Computed values

* 1H-WS₂ monolayer, free-standing, with one top-side S point vacancy and one Au atom, deposited from above, final relaxed position: r2SCAN+rVV10 electrons lost by Au according to Bader charge analysis -0.25 e, Au magnetic moment (Hirshfeld) 0.12 μB, total magnetization 1 μB, nearest-neighbor Au–W distance 2.69 Å